Relaxed structures from a DFT study of these cases:
- tetrakis(dimethylamido)hafnium adsorbed on a full inhibitor layer of acetic acid (bound by AcOH → C2H3O2* + ½ H2; 7.2 per nm²) on bare Pt(111)
- the reaction Hf(NMe2)4 → C8H23HfN4* + H* (by C-H scission; Hf(NMe2)4 = tetrakis(dimethylamido)hafnium) at a full inhibitor layer of acetic acid (bound by AcOH → C2H3O2* + ½ H2; 7.2 per nm²) on bare Pt(111)
- the reaction Hf(NMe2)4 → Hf(NMe2)3* + NMe2* (Hf(NMe2)4 = tetrakis(dimethylamido)hafnium) at a full inhibitor layer of acetic acid (bound by AcOH → C2H3O2* + ½ H2; 7.2 per nm²) on bare Pt(111)
- the reaction [C2H3O2]* + Hf(NMe2)4 → NMe2* + [C2H3O2]Hf(NMe2)3* (Hf(NMe2)4 = tetrakis(dimethylamido)hafnium) at a full inhibitor layer of acetic acid (bound by AcOH → C2H3O2* + ½ H2; 7.2 per nm²) on bare Pt(111)
- tetrakis(dimethylamido)hafnium adsorbed on a full inhibitor layer of acetic acid (bound by AcOH → C2H3O2* + ½ H2; 7.2 per nm²), less one molecule per cell, on bare Pt(111)
- the reaction Hf(NMe2)4 → C8H23HfN4* + H* (by C-H scission; Hf(NMe2)4 = tetrakis(dimethylamido)hafnium) at a full inhibitor layer of acetic acid (bound by AcOH → C2H3O2* + ½ H2; 7.2 per nm²), less one molecule per cell, on bare Pt(111)
- the reaction [C2H3O2]* + Hf(NMe2)4 → NMe2* + [C2H3O2]Hf(NMe2)3* (Hf(NMe2)4 = tetrakis(dimethylamido)hafnium) at a full inhibitor layer of acetic acid (bound by AcOH → C2H3O2* + ½ H2; 7.2 per nm²), less one molecule per cell, on bare Pt(111)

They can include metastable forms and reference structures, such as a clean host or a free molecule. Learned potentials proposed many of the starting structures, and made any amorphous part.

A slab (C32H60HfN4O24Pt100), relaxed in r2SCAN+rVV10 with the first 50 atoms held:
221
Lattice="13.878 0 0 -6.939 12.0187 0 0 0 32.5" pbc="T T F"
Pt 0 1.602 6
Pt 2.776 1.602 6
Pt 5.551 1.602 6
Pt 8.327 1.602 6
Pt 11.102 1.602 6
Pt -1.388 4.006 6
Pt 1.388 4.006 6
Pt 4.163 4.006 6
Pt 6.939 4.006 6
Pt 9.715 4.006 6
Pt -2.776 6.41 6
Pt 0 6.41 6
Pt 2.776 6.41 6
Pt 5.551 6.41 6
Pt 8.327 6.41 6
Pt -4.163 8.814 6
Pt -1.388 8.814 6
Pt 1.388 8.814 6
Pt 4.163 8.814 6
Pt 6.939 8.814 6
Pt -5.551 11.217 6
Pt -2.776 11.217 6
Pt 0 11.217 6
Pt 2.776 11.217 6
Pt 5.551 11.217 6
Pt 1.388 0.801 8.266
Pt 4.163 0.801 8.266
Pt 6.939 0.801 8.266
Pt 9.715 0.801 8.266
Pt 12.49 0.801 8.266
Pt 0 3.205 8.266
Pt 2.776 3.205 8.266
Pt 5.551 3.205 8.266
Pt 8.327 3.205 8.266
Pt 11.102 3.205 8.266
Pt -1.388 5.609 8.266
Pt 1.388 5.609 8.266
Pt 4.163 5.609 8.266
Pt 6.939 5.609 8.266
Pt 9.715 5.609 8.266
Pt -2.776 8.012 8.266
Pt 0 8.012 8.266
Pt 2.776 8.012 8.266
Pt 5.551 8.012 8.266
Pt 8.327 8.012 8.266
Pt -4.163 10.416 8.266
Pt -1.388 10.416 8.266
Pt 1.388 10.416 8.266
Pt 4.163 10.416 8.266
Pt 6.939 10.416 8.266
Pt 0.015 0.036 10.519
Pt 5.563 0.002 10.538
Pt -1.373 2.404 10.524
Pt 1.433 2.398 10.522
Pt 4.177 2.437 10.516
Pt 6.937 2.387 10.542
Pt 9.701 2.396 10.547
Pt -0.032 4.781 10.526
Pt 2.756 4.823 10.542
Pt 5.564 4.805 10.513
Pt 8.323 4.819 10.512
Pt 11.09 4.788 10.546
Pt -1.425 7.234 10.501
Pt 1.358 7.204 10.477
Pt 6.91 7.201 10.515
Pt 9.706 7.184 10.492
Pt -2.768 9.626 10.473
Pt 2.767 9.603 10.513
Pt 5.557 9.618 10.548
Pt 8.305 9.627 10.491
Pt -4.145 12.01 10.549
Pt 1.421 11.997 10.52
Pt 11.129 0.009 10.56
Pt 4.144 7.223 10.55
Pt 0.003 9.618 10.565
Pt -0.089 6.411 12.732
Pt -4.173 8.804 12.686
Pt 2.803 1.631 12.8
Pt 5.531 1.601 12.805
Pt 8.319 1.559 12.81
Pt 11.119 1.611 12.808
Pt 0.034 1.671 12.816
Pt 6.923 4.009 12.784
Pt 9.649 4.022 12.815
Pt 1.332 4.055 12.796
Pt 4.142 4.059 12.802
Pt 2.681 6.444 12.794
Pt 5.505 6.421 12.806
Pt 8.322 6.452 12.793
Pt -1.438 8.783 12.829
Pt 1.328 8.801 12.806
Pt 4.16 8.826 12.813
Pt 6.941 8.803 12.796
Pt -5.518 11.224 12.796
Pt -2.782 11.17 12.806
Pt 0.005 11.202 12.82
Pt 2.824 11.194 12.804
Pt 5.626 11.251 12.812
Pt -1.477 4.039 12.857
Pt -2.806 6.425 12.857
H -2.774 6.43 14.398
O 8.233 1.324 14.89
O 3.054 1.584 14.879
O 5.318 1.596 14.89
O 11.167 1.788 14.858
O 0.276 1.906 14.947
O 1.283 3.935 14.855
O 7.111 4.01 14.858
O 9.374 4.05 14.895
O 4.222 4.292 14.887
O 5.347 6.263 14.886
O 2.432 6.568 14.877
O 8.314 6.705 14.899
O 1.291 8.526 14.891
O 7.119 8.628 14.894
O -1.647 8.935 14.935
O 4.133 9.037 14.891
O -2.757 10.914 14.891
O 3.019 11.012 14.887
O -5.691 11.222 14.871
O 5.919 11.313 14.896
O 0.164 11.374 14.902
O -1.712 3.827 14.967
C 7.706 0.322 15.444
C 4.183 1.56 15.435
C 8.234 4.059 15.431
C 4.749 5.297 15.435
C 1.778 7.494 15.429
C 7.773 7.704 15.444
C 3.621 10.053 15.439
C 7.061 11.291 15.43
C 11.597 2.813 15.458
C 0.825 2.921 15.451
C -2.24 9.912 15.461
C 7.81 0.288 16.945
C 4.176 1.499 16.939
C 8.189 4.138 16.927
C 4.647 5.344 16.936
C 1.547 7.336 16.906
C 7.963 7.838 16.933
C 3.714 10.118 16.939
C 7.077 11.341 16.935
C 11.411 2.764 16.95
C 0.941 2.999 16.95
C -2.357 9.886 16.963
H 1.055 6.378 17.08
H 8.537 8.749 17.116
H 8.835 0.52 17.233
H 10.428 2.346 17.16
H 1.932 3.37 17.207
H 7.417 4.848 17.215
H 3.612 5.162 17.223
H 4.059 11.112 17.226
H 13.326 0.093 17.279
H 4.971 0.841 17.284
H 3.21 1.147 17.295
H 4.359 2.501 17.329
H 7.913 3.159 17.325
H 0.204 3.719 17.313
H 9.146 4.435 17.347
H 4.98 6.31 17.313
H 8.496 6.983 17.34
H -1.617 7.161 17.252
H 0.922 8.144 17.277
H -2.771 8.934 17.294
H 4.394 9.354 17.311
H 6.733 10.379 17.319
H -2.978 10.709 17.31
H 0.584 11.329 17.327
H -5.791 11.542 17.287
H 7.152 1.052 17.362
H 0.765 2.032 17.414
H 12.164 2.098 17.376
H 11.503 3.751 17.397
H 5.268 4.555 17.362
H 2.504 7.327 17.431
H 6.991 7.944 17.419
H -1.353 9.973 17.386
H 2.721 9.963 17.363
H -2.996 6.131 17.668
H -1.343 5.579 17.971
C -2.01 6.457 18
H -0.429 8.362 19.015
H 7.778 5.624 19.221
N -2.055 7.033 19.329
H -5.168 10.656 19.49
O 9.985 4.925 19.632
H 0.028 6.763 19.6
H 10.144 2.39 19.664
H 6.562 6.846 19.659
C -0.746 7.544 19.684
H -2.023 9.806 19.714
H 8.017 8.925 19.754
C -5.035 9.625 19.825
C 7.307 6.133 20.058
H -3.127 11.165 20.057
N -3.926 9.212 20.288
C -2.823 10.159 20.362
C 10.566 2.792 20.582
C 10.471 4.287 20.602
H 6.738 5.384 20.632
H 11.612 2.497 20.673
H -0.73 7.927 20.706
Hf -3.513 6.912 20.8
N 8.294 6.791 20.879
H 10.042 2.387 21.449
H -2.437 10.175 21.381
O 10.892 4.929 21.621
H 6.948 8.235 21.686
C 7.648 7.439 22.002
H -1.129 6.228 22.471
N -2.663 7.675 22.518
H 7.06 6.721 22.593
H 8.374 7.892 22.68
H -3.956 9.285 22.942
C -1.512 7.02 23.115
H -0.697 7.739 23.293
C -3.146 8.713 23.399
H -2.345 9.426 23.658
H -1.76 6.56 24.083
H -3.522 8.308 24.352

A slab (C24H36O24Pt100), relaxed in r2SCAN+rVV10 with the first 50 atoms held:
184
Lattice="13.878 0 0 -6.939 12.0187 0 0 0 25" pbc="T T F"
Pt 0 1.602 6
Pt 2.776 1.602 6
Pt 5.551 1.602 6
Pt 8.327 1.602 6
Pt 11.102 1.602 6
Pt -1.388 4.006 6
Pt 1.388 4.006 6
Pt 4.163 4.006 6
Pt 6.939 4.006 6
Pt 9.715 4.006 6
Pt -2.776 6.41 6
Pt 0 6.41 6
Pt 2.776 6.41 6
Pt 5.551 6.41 6
Pt 8.327 6.41 6
Pt -4.163 8.814 6
Pt -1.388 8.814 6
Pt 1.388 8.814 6
Pt 4.163 8.814 6
Pt 6.939 8.814 6
Pt -5.551 11.217 6
Pt -2.776 11.217 6
Pt 0 11.217 6
Pt 2.776 11.217 6
Pt 5.551 11.217 6
Pt 1.388 0.801 8.266
Pt 4.163 0.801 8.266
Pt 6.939 0.801 8.266
Pt 9.715 0.801 8.266
Pt 12.49 0.801 8.266
Pt 0 3.205 8.266
Pt 2.776 3.205 8.266
Pt 5.551 3.205 8.266
Pt 8.327 3.205 8.266
Pt 11.102 3.205 8.266
Pt -1.388 5.609 8.266
Pt 1.388 5.609 8.266
Pt 4.163 5.609 8.266
Pt 6.939 5.609 8.266
Pt 9.715 5.609 8.266
Pt -2.776 8.012 8.266
Pt 0 8.012 8.266
Pt 2.776 8.012 8.266
Pt 5.551 8.012 8.266
Pt 8.327 8.012 8.266
Pt -4.163 10.416 8.266
Pt -1.388 10.416 8.266
Pt 1.388 10.416 8.266
Pt 4.163 10.416 8.266
Pt 6.939 10.416 8.266
Pt 0.024 0.034 10.526
Pt 5.564 0.004 10.545
Pt -1.363 2.389 10.525
Pt 1.443 2.393 10.524
Pt 4.181 2.437 10.517
Pt -0.029 4.774 10.517
Pt 2.761 4.823 10.543
Pt 5.568 4.804 10.52
Pt 8.321 4.819 10.507
Pt 11.084 4.768 10.517
Pt -1.406 7.243 10.468
Pt 1.375 7.212 10.475
Pt 6.9 7.203 10.524
Pt 9.692 7.2 10.458
Pt -2.765 9.631 10.468
Pt 2.778 9.607 10.517
Pt 8.299 9.634 10.495
Pt 1.425 11.998 10.523
Pt 11.137 0.008 10.571
Pt 6.937 2.389 10.55
Pt 9.7 2.382 10.553
Pt 4.145 7.219 10.559
Pt 0.013 9.631 10.566
Pt 5.561 9.616 10.56
Pt -4.137 12.007 10.563
Pt -2.795 6.421 12.726
Pt -0.088 6.409 12.705
Pt -4.152 8.795 12.675
Pt 2.824 1.619 12.807
Pt 5.544 1.602 12.808
Pt 8.335 1.561 12.817
Pt 11.133 1.617 12.823
Pt 0.05 1.67 12.82
Pt -1.46 4.042 12.828
Pt 6.933 4.009 12.803
Pt 9.655 4.022 12.8
Pt 1.35 4.054 12.787
Pt 4.152 4.063 12.805
Pt 5.517 6.424 12.818
Pt 8.336 6.445 12.773
Pt 2.684 6.452 12.809
Pt -1.421 8.784 12.797
Pt 1.349 8.807 12.805
Pt 4.176 8.827 12.818
Pt 6.961 8.795 12.817
Pt -5.505 11.214 12.811
Pt -2.765 11.158 12.829
Pt 0.024 11.203 12.826
Pt 2.845 11.198 12.813
Pt 5.643 11.25 12.821
O 1.307 3.927 14.832
O 8.399 6.7 14.841
O 8.24 1.333 14.88
O 3.071 1.562 14.876
O 5.334 1.588 14.878
O 11.189 1.84 14.864
O 0.287 1.906 14.93
O -1.681 3.877 14.899
O 7.147 4.047 14.871
O 9.408 4.069 14.858
O 4.225 4.294 14.878
O 5.338 6.272 14.883
O 2.345 6.549 14.889
O 1.255 8.532 14.873
O 7.196 8.612 14.896
O -1.629 8.853 14.858
O 4.124 9.016 14.88
O -2.725 10.838 14.9
O 3.021 10.998 14.887
O -5.689 11.227 14.875
O 5.922 11.293 14.885
O 0.175 11.382 14.893
C 7.7 0.338 15.44
C 4.202 1.534 15.435
C 0.845 2.919 15.437
C 11.622 2.885 15.436
C 8.282 4.111 15.427
C 4.733 5.308 15.432
C 1.62 7.444 15.409
C 7.876 7.689 15.432
C -2.221 9.808 15.441
C 3.596 10.019 15.439
C 7.06 11.276 15.435
H 0.092 6.71 16.639
C 1.075 7.175 16.781
C 7.769 0.331 16.94
C 4.211 1.436 16.932
C 11.453 2.921 16.924
C 0.976 2.999 16.93
C 8.297 4.242 16.918
C 4.6 5.371 16.926
C 8.104 7.765 16.911
C -2.346 9.675 16.924
C 3.636 10.04 16.939
C 7.05 11.309 16.934
H 8.806 0.475 17.243
H 4.926 0.673 17.235
H 10.527 2.409 17.181
H 1.993 3.306 17.171
H 9.211 4.742 17.243
H 7.425 4.807 17.238
H 3.586 5.086 17.202
H 8.96 7.154 17.206
H -2.826 8.727 17.182
H 8.284 8.798 17.205
H 13.334 0.095 17.267
H 3.221 1.186 17.304
H 7.182 1.167 17.322
H 4.531 2.393 17.347
H 0.294 3.769 17.296
H 11.443 3.957 17.278
H 4.827 6.372 17.287
H 1.713 6.489 17.333
H 0.924 8.103 17.329
H 4.271 9.241 17.315
H 2.62 9.912 17.318
H 6.64 10.367 17.299
H -2.915 10.499 17.346
H 4.003 11.011 17.272
H -5.821 11.443 17.324
H 0.443 11.416 17.341
H 0.749 2.047 17.403
H 12.277 2.372 17.383
H 8.243 3.243 17.355
H 5.292 4.657 17.376
H 7.203 7.42 17.424
H -1.35 9.638 17.368
O -2.905 6.033 17.647
C -2.684 6.587 18.761
O -3.223 7.649 19.144
H -0.731 5.776 19.175
C -1.687 5.901 19.692
H -2.051 4.902 19.944
H -1.537 6.469 20.608

A slab (C30H57HfN4O22Pt100), relaxed in r2SCAN+rVV10 with the first 50 atoms held:
214
Lattice="13.878 0 0 -6.939 12.0187 0 0 0 30" pbc="T T F"
Pt 0 1.602 6
Pt 2.776 1.602 6
Pt 5.551 1.602 6
Pt 8.327 1.602 6
Pt 11.102 1.602 6
Pt -1.388 4.006 6
Pt 1.388 4.006 6
Pt 4.163 4.006 6
Pt 6.939 4.006 6
Pt 9.715 4.006 6
Pt -2.776 6.41 6
Pt 0 6.41 6
Pt 2.776 6.41 6
Pt 5.551 6.41 6
Pt 8.327 6.41 6
Pt -4.163 8.814 6
Pt -1.388 8.814 6
Pt 1.388 8.814 6
Pt 4.163 8.814 6
Pt 6.939 8.814 6
Pt -5.551 11.217 6
Pt -2.776 11.217 6
Pt 0 11.217 6
Pt 2.776 11.217 6
Pt 5.551 11.217 6
Pt 1.388 0.801 8.266
Pt 4.163 0.801 8.266
Pt 6.939 0.801 8.266
Pt 9.715 0.801 8.266
Pt 12.49 0.801 8.266
Pt 0 3.205 8.266
Pt 2.776 3.205 8.266
Pt 5.551 3.205 8.266
Pt 8.327 3.205 8.266
Pt 11.102 3.205 8.266
Pt -1.388 5.609 8.266
Pt 1.388 5.609 8.266
Pt 4.163 5.609 8.266
Pt 6.939 5.609 8.266
Pt 9.715 5.609 8.266
Pt -2.776 8.012 8.266
Pt 0 8.012 8.266
Pt 2.776 8.012 8.266
Pt 5.551 8.012 8.266
Pt 8.327 8.012 8.266
Pt -4.163 10.416 8.266
Pt -1.388 10.416 8.266
Pt 1.388 10.416 8.266
Pt 4.163 10.416 8.266
Pt 6.939 10.416 8.266
Pt 2.823 0.015 10.501
Pt 5.578 0.008 10.54
Pt -1.385 2.4 10.482
Pt 1.435 2.396 10.498
Pt 6.936 2.391 10.544
Pt 9.698 2.388 10.549
Pt 4.179 2.454 10.525
Pt -0.042 4.801 10.527
Pt 2.775 4.842 10.529
Pt 5.569 4.814 10.522
Pt 8.321 4.819 10.515
Pt -1.409 7.237 10.517
Pt 1.339 7.19 10.516
Pt 6.905 7.204 10.518
Pt 9.721 7.182 10.509
Pt -2.761 9.634 10.464
Pt 2.767 9.599 10.517
Pt 8.301 9.608 10.464
Pt 1.426 11.995 10.519
Pt 6.934 12.014 10.476
Pt 11.123 0.003 10.56
Pt 11.082 4.783 10.563
Pt 4.136 7.237 10.562
Pt 0.017 9.621 10.567
Pt 5.549 9.621 10.57
Pt 0.058 1.611 12.742
Pt -4.177 8.853 12.678
Pt -5.501 11.248 12.706
Pt 5.526 1.628 12.801
Pt 8.329 1.564 12.803
Pt 11.144 1.563 12.808
Pt 2.768 1.654 12.811
Pt -1.414 3.923 12.82
Pt 1.338 3.992 12.77
Pt 6.912 4.027 12.79
Pt 9.661 4.003 12.805
Pt 4.11 4.072 12.814
Pt -2.836 6.419 12.807
Pt -0.117 6.351 12.818
Pt 2.65 6.415 12.814
Pt 5.491 6.432 12.806
Pt 8.307 6.468 12.79
Pt -1.425 8.825 12.798
Pt 1.35 8.809 12.815
Pt 4.171 8.834 12.832
Pt 6.955 8.837 12.805
Pt -2.787 11.213 12.789
Pt 0.015 11.222 12.816
Pt 2.857 11.196 12.804
Pt 5.698 11.252 12.876
O 8.236 1.334 14.873
O 3.057 1.609 14.882
O 5.32 1.622 14.873
O 11.164 1.75 14.863
O -1.555 3.694 14.905
O 7.13 4.006 14.867
O 9.396 4.028 14.877
O 4.201 4.308 14.902
O -0.407 6.305 14.916
O 5.338 6.271 14.878
O -2.674 6.383 14.872
O 2.451 6.584 14.896
O 8.242 6.697 14.888
O 1.361 8.572 14.888
O 7.089 8.648 14.882
O -1.6 9.006 14.892
O 4.171 9.089 14.899
O -2.79 10.933 14.892
O 3.008 11.034 14.872
O 0.16 11.391 14.892
H -5.526 10.658 14.961
O 5.86 11.49 15.092
C 7.699 0.341 15.435
C 4.19 1.588 15.435
C 11.688 2.74 15.441
C 8.26 4.022 15.425
C 4.729 5.319 15.441
C -1.552 6.323 15.448
C 1.848 7.548 15.444
C 7.649 7.664 15.438
C -2.242 9.939 15.443
C 3.645 10.104 15.44
H 1.812 0.174 15.764
C -5.718 11.278 15.84
C 6.726 11.653 15.975
H 0.456 2.335 16.05
H 1.972 3.189 16.295
H 0.448 4.032 16.532
C 0.956 3.067 16.686
H -5.397 10.751 16.742
C 7.785 0.328 16.936
C 4.208 1.516 16.935
C 11.521 2.796 16.928
C 8.26 4.022 16.929
C 4.608 5.404 16.936
C 1.719 7.473 16.939
C 7.638 7.669 16.942
C -2.397 9.828 16.938
C 3.766 10.216 16.929
C -1.589 6.28 16.951
O 13.329 0.164 17.103
H 8.816 0.523 17.231
H 4.836 0.679 17.239
H 10.821 3.6 17.152
H 3.563 5.263 17.206
H 1.35 6.485 17.21
H -2.892 8.882 17.167
H 4.185 11.193 17.175
H 7.154 1.126 17.331
H 3.202 1.408 17.342
H 11.14 1.846 17.299
H 4.663 2.43 17.32
H 8.631 3.058 17.278
H 7.256 4.184 17.313
H 8.93 4.802 17.29
H -0.983 5.447 17.307
H -2.614 6.176 17.302
H 4.968 6.365 17.295
H 7.401 6.674 17.313
H -1.157 7.203 17.338
H 8.635 7.936 17.3
H 1.042 8.246 17.299
H 6.919 8.397 17.309
H 4.412 9.43 17.317
H -2.984 10.653 17.332
H 0.516 11.389 17.332
H -1.408 3.042 17.407
H 5.182 4.599 17.397
H 2.701 7.609 17.393
H -1.411 9.808 17.405
H 2.775 10.135 17.379
N 0.97 2.661 18.087
H 2.872 3.516 18.398
H 1.527 4.61 18.722
C 1.853 3.557 18.807
Hf -0.035 1.05 18.968
H -4.931 9.782 18.968
H 7.195 10.004 18.953
C -5.772 10.259 19.499
N 11.838 0.591 19.567
H 9.879 1.376 19.624
H 5.191 10.529 19.595
H -3.489 11.637 19.606
N -5.604 11.69 19.58
H 11.179 2.577 19.718
H 3.497 11.029 19.664
H 1.9 3.306 19.865
C 10.89 1.569 20.025
C 4.516 11.289 19.996
H -0.429 4.056 20.06
C 2.603 0.024 20.181
H 2.718 1.108 20.231
H 8.047 9.788 20.493
N 0.002 2.146 20.807
C -0.368 3.522 21.01
H 10.794 1.574 21.125
H 4.519 11.192 21.096
H -4.248 11.649 21.206
H -1.346 3.612 21.513
H 0.356 4.054 21.652
H 0.244 0.385 21.919
C -0.029 1.432 22.061
H 12.849 1.462 22.529
H 0.669 1.871 22.793

A slab (C30H57HfN4O22Pt100), relaxed in r2SCAN+rVV10 with the first 50 atoms held:
214
Lattice="13.878 0 0 -6.939 12.0187 0 0 0 30" pbc="T T F"
Pt 0 1.602 6
Pt 2.776 1.602 6
Pt 5.551 1.602 6
Pt 8.327 1.602 6
Pt 11.102 1.602 6
Pt -1.388 4.006 6
Pt 1.388 4.006 6
Pt 4.163 4.006 6
Pt 6.939 4.006 6
Pt 9.715 4.006 6
Pt -2.776 6.41 6
Pt 0 6.41 6
Pt 2.776 6.41 6
Pt 5.551 6.41 6
Pt 8.327 6.41 6
Pt -4.163 8.814 6
Pt -1.388 8.814 6
Pt 1.388 8.814 6
Pt 4.163 8.814 6
Pt 6.939 8.814 6
Pt -5.551 11.217 6
Pt -2.776 11.217 6
Pt 0 11.217 6
Pt 2.776 11.217 6
Pt 5.551 11.217 6
Pt 1.388 0.801 8.266
Pt 4.163 0.801 8.266
Pt 6.939 0.801 8.266
Pt 9.715 0.801 8.266
Pt 12.49 0.801 8.266
Pt 0 3.205 8.266
Pt 2.776 3.205 8.266
Pt 5.551 3.205 8.266
Pt 8.327 3.205 8.266
Pt 11.102 3.205 8.266
Pt -1.388 5.609 8.266
Pt 1.388 5.609 8.266
Pt 4.163 5.609 8.266
Pt 6.939 5.609 8.266
Pt 9.715 5.609 8.266
Pt -2.776 8.012 8.266
Pt 0 8.012 8.266
Pt 2.776 8.012 8.266
Pt 5.551 8.012 8.266
Pt 8.327 8.012 8.266
Pt -4.163 10.416 8.266
Pt -1.388 10.416 8.266
Pt 1.388 10.416 8.266
Pt 4.163 10.416 8.266
Pt 6.939 10.416 8.266
Pt 0.008 0.007 10.449
Pt 2.819 0.013 10.522
Pt 5.57 0.005 10.55
Pt 11.096 0.017 10.502
Pt -1.387 2.406 10.479
Pt 1.43 2.398 10.508
Pt 4.169 2.451 10.531
Pt -0.045 4.806 10.53
Pt 2.769 4.841 10.534
Pt 5.567 4.807 10.529
Pt 8.322 4.82 10.524
Pt -1.41 7.243 10.524
Pt 1.336 7.193 10.522
Pt 6.909 7.192 10.526
Pt 9.724 7.183 10.514
Pt -2.764 9.636 10.47
Pt 2.765 9.597 10.516
Pt 5.55 9.587 10.52
Pt 8.301 9.611 10.457
Pt 1.41 11.994 10.529
Pt 6.927 2.389 10.553
Pt 9.689 2.396 10.556
Pt 11.085 4.787 10.57
Pt 4.13 7.224 10.57
Pt 0.013 9.618 10.583
Pt 0.022 1.578 12.743
Pt -4.2 8.859 12.676
Pt -5.578 11.236 12.727
Pt 5.609 11.24 12.715
Pt 2.728 1.639 12.835
Pt 5.486 1.625 12.81
Pt 8.303 1.569 12.814
Pt 11.134 1.562 12.791
Pt -1.412 3.923 12.833
Pt 1.328 3.984 12.772
Pt 6.913 4.023 12.803
Pt 9.666 3.994 12.812
Pt 4.098 4.07 12.819
Pt -2.837 6.424 12.815
Pt -0.114 6.361 12.818
Pt 2.652 6.424 12.822
Pt 5.495 6.431 12.817
Pt 8.3 6.47 12.801
Pt -1.45 8.847 12.819
Pt 1.328 8.818 12.832
Pt 4.162 8.831 12.827
Pt 6.928 8.854 12.794
Pt -2.848 11.219 12.805
Pt -0.014 11.235 12.831
Pt 2.828 11.198 12.799
O 8.24 1.335 14.886
O 2.993 1.619 14.904
O 5.264 1.62 14.864
O 11.236 1.691 14.857
O -1.532 3.666 14.934
O 7.17 4.034 14.881
O 9.436 4.036 14.875
O 4.219 4.313 14.9
O -0.374 6.332 14.901
O 5.373 6.268 14.889
O -2.642 6.388 14.88
O 2.486 6.6 14.899
O 8.307 6.754 14.894
O 1.414 8.597 14.905
O 7.181 8.718 14.87
O -1.643 9.041 14.913
O 4.262 9.127 14.898
O -2.849 10.957 14.885
O 3.112 11.077 14.887
O 0.17 11.387 14.9
C 7.727 0.327 15.445
C 4.137 1.617 15.441
C 8.304 4.078 15.432
C 4.784 5.3 15.447
C -1.514 6.354 15.444
C 7.806 7.778 15.434
C 3.774 10.159 15.445
H -5.805 11.768 15.421
C 11.721 2.698 15.452
C 1.915 7.578 15.457
C -2.29 9.979 15.456
H 13.303 0.263 15.586
H 6.836 10.617 15.927
C -6.721 11.659 16.006
H 1.166 2.208 16.687
C 7.876 0.267 16.938
C 4.165 1.637 16.935
C 11.547 2.685 16.939
C 8.303 4.188 16.93
C 4.752 5.318 16.949
C -1.52 6.36 16.946
C 7.98 7.93 16.921
C 4.012 10.314 16.922
H 1.984 3.734 16.976
C 1.856 7.525 16.957
C -2.428 9.927 16.953
H 0.237 3.659 17.101
H 8.364 8.93 17.135
H 4.451 11.293 17.123
H 8.905 0.509 17.199
H 10.54 2.338 17.168
H 7.583 4.946 17.233
H -2.78 8.938 17.248
H 3.371 1.008 17.33
H 5.137 1.323 17.306
H 3.97 2.66 17.257
C 1.156 3.092 17.325
H 9.294 4.443 17.295
H 5.341 4.481 17.326
H 3.723 5.184 17.285
H -0.861 5.575 17.315
H -2.53 6.224 17.326
H 5.153 6.254 17.332
H 1.495 6.545 17.267
H 8.657 7.175 17.314
H -1.125 7.318 17.286
H 1.207 8.31 17.341
H 4.679 9.535 17.286
H -3.125 10.687 17.302
H 0.675 11.296 17.307
H 7.22 1.008 17.396
H 12.253 1.97 17.37
H 7.993 3.231 17.355
H 11.718 3.672 17.361
H 2.864 7.658 17.354
H 7.006 7.845 17.407
H -1.445 10.08 17.403
H 3.058 10.258 17.448
C -6.469 12.015 17.43
O -5.284 11.952 17.903
O 13.411 0.388 18.188
N 1.264 2.768 18.722
H 2.206 4.603 19.19
H 0.449 4.607 19.387
C 1.35 3.977 19.502
H 3.731 2.53 19.551
H 12.328 2.464 19.551
H 8.414 9.205 19.592
Hf 1.1 0.901 19.84
H 6.05 9.732 19.93
H -4.234 10.309 20.235
H 4.922 1.437 20.293
C -5.229 9.897 20.421
C 3.984 1.991 20.464
N -6.207 10.948 20.53
C 12.339 2.402 20.638
H 1.463 3.756 20.566
C 6.356 10.408 20.75
N 2.906 1.104 20.848
H 5.617 11.21 20.814
H 11.42 1.89 20.967
H -1.59 3.427 21.041
N -0.357 1.72 21.091
H 4.196 2.734 21.249
H -5.18 9.281 21.335
H 6.303 9.816 21.678
H -2.737 11.853 21.94
C 3.261 0.395 22.061
H -4.461 11.709 22.341
C -0.321 1.602 22.527
H 12.688 1.041 22.908
H 0.581 1.081 22.852
H 3.414 1.089 22.902
H -0.341 2.59 23.013
